Simulation summary

Lu-doped layered hexagonal GaN (8.33% of cation sites, layers held flat), epitaxial constraint: wurtzite-phase (0001), biaxial strain +1%, single quasirandom configuration, Ga44Lu4N48
functional: PBEsol
remark: not checked against measurements
relative energy (wurtzite film = 0): 441.8 meV per formula unit